formula  space group  method  formation energy from the elements [eV per atom]  observed
TaNb<sub>2</sub>Ga<sub>2</sub>C<sub>2</sub>  P-3m1  DFT-r2SCAN  -0.55  -
LiSc<sub>2</sub>Te<sub>4</sub>  R-3m  r²SCAN+rVV10  -1.23  -
Sc<sub>3</sub>Ta<sub>2</sub>S<sub>10</sub>  C2/m  r²SCAN+D4  -1.56  -
NpB6O12  R-3  DFT-r2SCAN  -2.56  -
Ba16AcSn15O47F  P1  B3LYP  -2.34  -
CsPt<sub>4</sub>SiTe<sub>2</sub>  P4/mmm  DFT-r2SCAN  -0.56  -
aluminium oxide hydroxide (AlO(OH))  C2/m  DFT-r2SCAN  -2.45  AlO(OH) (boehmite, Cmcm): formation enthalpy = -987.4 kJ/mol, or -2.558 eV/atom (298 K)
CuPt₂B  Immm, #71  DFT-r2SCAN  -0.25  -